We ran r²SCAN+U on Fe$_{5}$NbP$_{6}$O$_{24}$ [P1, no. 1] and found that its elastic modulus c$_{45}$ is -8.5 GPa, its elastic modulus c$_{46}$ is 1.1 GPa and its elastic modulus c$_{56}$ is 6.0 GPa. When Ag$_{5}$SbO$_{4}$ [C2/m, no. 12] is calculated with r2SCAN, the elastic modulus c$_{44}$ is 5.3 GPa, the elastic modulus c$_{55}$ is 39.3 GPa, the elastic modulus c$_{66}$ is 27.5 GPa, the elastic modulus c$_{15}$ is -4.4 GPa, the elastic modulus c$_{25}$ is -3.3 GPa and the elastic modulus c$_{35}$ is 4.4 GPa. We ran r²SCAN+U on Mn$_{3}$Ba$_{4}$O$_{10}$ [Cmce, no. 64] and found that its elastic modulus c$_{44}$ is 60.4 GPa, its elastic modulus c$_{55}$ is 58.5 GPa and its elastic modulus c$_{66}$ is 48.6 GPa. We ran r2SCAN on Sn$_{2}$ZnPt$_{2}$NiLa$_{3}$ [Amm2, no. 38] and found that its elastic modulus c$_{11}$ is 146 GPa, its elastic modulus c$_{12}$ is 74.5 GPa, its elastic modulus c$_{13}$ is 78.8 GPa, its elastic modulus c$_{22}$ is 132 GPa, its elastic modulus c$_{23}$ is 55.9 GPa and its elastic modulus c$_{33}$ is 125 GPa. We ran r2SCAN on PdMgYb [Pnma, no. 62] and found that its elastic modulus c$_{11}$ is 94.2 GPa, its elastic modulus c$_{12}$ is 54.2 GPa, its elastic modulus c$_{13}$ is 39.4 GPa, its elastic modulus c$_{22}$ is 86.9 GPa, its elastic modulus c$_{23}$ is 54.0 GPa and its elastic modulus c$_{33}$ is 98.9 GPa. When KClF$_{6}$ [R$\bar{3}$, no. 148] is calculated with r2SCAN, the elastic modulus c$_{11}$ is 35.6 GPa, the elastic modulus c$_{12}$ is 12.4 GPa, the elastic modulus c$_{13}$ is 9.2 GPa, the elastic modulus c$_{33}$ is 47.6 GPa, the elastic modulus c$_{44}$ is 8.1 GPa and the elastic modulus c$_{14}$ is 2.6 GPa. We ran r²SCAN+rVV10 on BiS$_{2}$ [C2/m, no. 12] and found that its elastic modulus c$_{46}$ is -7.4 GPa. We ran r2SCAN on Ag$_{4}$LaSi$_{2}$ [Cmmm, no. 65] and found that its elastic modulus c$_{44}$ is 59.3 GPa, its elastic modulus c$_{55}$ is 42.8 GPa and its elastic modulus c$_{66}$ is 51.6 GPa. We ran r2SCAN on HfIr$_{2}$Si [Cmcm, no. 63] and found that its elastic modulus c$_{44}$ is 79.8 GPa, its elastic modulus c$_{55}$ is 138 GPa and its elastic modulus c$_{66}$ is 128 GPa. We ran r2SCAN on ZnPt$_{3}$Si$_{5}$ [C2/c, no. 15] and found that its elastic modulus c$_{44}$ is 41.9 GPa, its elastic modulus c$_{55}$ is 24.5 GPa, its elastic modulus c$_{66}$ is 42.8 GPa, its elastic modulus c$_{15}$ is 12.4 GPa, its elastic modulus c$_{25}$ is -2.4 GPa and its elastic modulus c$_{35}$ is -11.2 GPa. When BaLaTi2O6 [P4/mmm] is calculated with r²SCAN+U, the elastic modulus c$_{11}$ is 309 GPa, the elastic modulus c$_{12}$ is 120 GPa, the elastic modulus c$_{13}$ is 117 GPa, the elastic modulus c$_{33}$ is 334 GPa, the elastic modulus c$_{44}$ is 93.8 GPa and the elastic modulus c$_{66}$ is 97.0 GPa. We ran r2SCAN on AlGa$_{2}$Ta [I4/mmm, no. 139] and found that its elastic modulus c$_{11}$ is 269 GPa, its elastic modulus c$_{12}$ is 92.3 GPa, its elastic modulus c$_{13}$ is 67.8 GPa, its elastic modulus c$_{33}$ is 279 GPa, its elastic modulus c$_{44}$ is 95.2 GPa and its elastic modulus c$_{66}$ is 123 GPa. We ran r2SCAN on Cu$_{3}$SbSe$_{4}$ [I$\bar{4}$2m, no. 121] and found that its elastic modulus c$_{11}$ is 85.7 GPa, its elastic modulus c$_{12}$ is 55.6 GPa, its elastic modulus c$_{13}$ is 55.4 GPa, its elastic modulus c$_{33}$ is 84.5 GPa, its elastic modulus c$_{44}$ is 32.8 GPa and its elastic modulus c$_{66}$ is 31.3 GPa. When Ag$_{10}$Mg$_{3}$Y$_{4}$ [Cmce, no. 64] is calculated with r2SCAN, the elastic modulus c$_{44}$ is 25.3 GPa, the elastic modulus c$_{55}$ is 36.7 GPa and the elastic modulus c$_{66}$ is 34.9 GPa. When La3NiGa5 [P-62m] is calculated with r2SCAN, the elastic modulus c$_{11}$ is 86.4 GPa, the elastic modulus c$_{12}$ is 52.4 GPa, the elastic modulus c$_{13}$ is 51.2 GPa, the elastic modulus c$_{33}$ is 119 GPa and the elastic modulus c$_{44}$ is 54.9 GPa. We ran r²SCAN+rVV10 on PtY$_{4}$TeSe$_{2}$ [P2/m, no. 10] and found that its elastic modulus c$_{46}$ is 19.8 GPa. When Sc3SiC3 [Cmcm] is calculated with r2SCAN, the elastic modulus c$_{44}$ is 88.2 GPa, the elastic modulus c$_{55}$ is 80.5 GPa and the elastic modulus c$_{66}$ is 99.4 GPa. We ran r²SCAN+U on Mn$_{2}$GdO$_{5}$ [Pbam, no. 55] and found that its elastic modulus c$_{11}$ is 206 GPa, its elastic modulus c$_{12}$ is 110 GPa, its elastic modulus c$_{13}$ is 119 GPa, its elastic modulus c$_{22}$ is 362 GPa, its elastic modulus c$_{23}$ is 119 GPa and its elastic modulus c$_{33}$ is 350 GPa. When scheelite VDyO$_{4}$ is calculated with r2SCAN, the elastic modulus c$_{16}$ is 28.8 GPa. When Ca2MgCu2 [C2/c] is calculated with r2SCAN, the elastic modulus c$_{11}$ is 65.0 GPa, the elastic modulus c$_{12}$ is 23.1 GPa, the elastic modulus c$_{13}$ is 36.0 GPa, the elastic modulus c$_{22}$ is 64.4 GPa, the elastic modulus c$_{23}$ is 30.7 GPa and the elastic modulus c$_{33}$ is 69.3 GPa. When Ti2Ni2InBi [I-42d] is calculated with r2SCAN, the elastic modulus c$_{11}$ is 221 GPa, the elastic modulus c$_{12}$ is 77.5 GPa, the elastic modulus c$_{13}$ is 76.7 GPa, the elastic modulus c$_{33}$ is 215 GPa, the elastic modulus c$_{44}$ is 59.4 GPa and the elastic modulus c$_{66}$ is 59.6 GPa. We ran r2SCAN on Y$_{3}$Ba$_{3}$NaSi$_{6}$O$_{20}$ [Ama2, no. 40] and found that its elastic modulus c$_{44}$ is 40.4 GPa, its elastic modulus c$_{55}$ is 46.5 GPa and its elastic modulus c$_{66}$ is 52.1 GPa. When Ca$_{3}$K$_{2}$Si$_{3}$O$_{10}$ [P$\bar{1}$, no. 2] is calculated with r2SCAN, the elastic modulus c$_{45}$ is -4.7 GPa, the elastic modulus c$_{46}$ is -5.2 GPa and the elastic modulus c$_{56}$ is -7.9 GPa. When MgCaSi [P$\bar{6}$2m, no. 189] is calculated with r2SCAN, the elastic modulus c$_{11}$ is 113 GPa, the elastic modulus c$_{12}$ is 20.9 GPa, the elastic modulus c$_{13}$ is 25.4 GPa, the elastic modulus c$_{33}$ is 111 GPa and the elastic modulus c$_{44}$ is 50.4 GPa. We ran r²SCAN+U on VFeZnO$_{4}$ [C2/m, no. 12] and found that its elastic modulus c$_{44}$ is 66.6 GPa, its elastic modulus c$_{55}$ is 67.1 GPa, its elastic modulus c$_{66}$ is 65.3 GPa, its elastic modulus c$_{15}$ is -11.8 GPa, its elastic modulus c$_{25}$ is 19.0 GPa and its elastic modulus c$_{35}$ is -1.1 GPa. When K2CdPt2O6 [C2/m] is calculated with r2SCAN, the elastic modulus c$_{44}$ is 27.4 GPa, the elastic modulus c$_{55}$ is 26.4 GPa, the elastic modulus c$_{66}$ is 56.5 GPa, the elastic modulus c$_{15}$ is -9.8 GPa, the elastic modulus c$_{25}$ is 15.8 GPa and the elastic modulus c$_{35}$ is 2.7 GPa. When Y2Ir3Si5 [Ibam] is calculated with r2SCAN, the elastic modulus c$_{11}$ is 290 GPa, the elastic modulus c$_{12}$ is 142 GPa, the elastic modulus c$_{13}$ is 117 GPa, the elastic modulus c$_{22}$ is 283 GPa, the elastic modulus c$_{23}$ is 129 GPa and the elastic modulus c$_{33}$ is 246 GPa. When WInMg$_{2}$O$_{6}$ [P1, no. 1] is calculated with r²SCAN+U, the elastic modulus c$_{45}$ is 1.9 GPa, the elastic modulus c$_{46}$ is -2.1 GPa and the elastic modulus c$_{56}$ is 6.0 GPa. We ran r²SCAN+rVV10 on C6H16Cu2N2O12 [P-1] and found that its elastic modulus c$_{45}$ is -6.9 GPa, its elastic modulus c$_{46}$ is -2.4 GPa and its elastic modulus c$_{56}$ is 5.8 GPa. We ran r2SCAN on GaYLaSi [Amm2, no. 38] and found that its elastic modulus c$_{44}$ is 44.9 GPa, its elastic modulus c$_{55}$ is 36.5 GPa and its elastic modulus c$_{66}$ is 68.4 GPa. We ran r2SCAN on Mn$_{2}$WV$_{6}$ [C2/m, no. 12] and found that its elastic modulus c$_{46}$ is 3.6 GPa. When CoRh3As4 [Pm] is calculated with r2SCAN, the elastic modulus c$_{44}$ is 69.6 GPa, the elastic modulus c$_{55}$ is 84.7 GPa, the elastic modulus c$_{66}$ is 74.8 GPa, the elastic modulus c$_{15}$ is -1.4 GPa, the elastic modulus c$_{25}$ is -4.3 GPa and the elastic modulus c$_{35}$ is 2.2 GPa.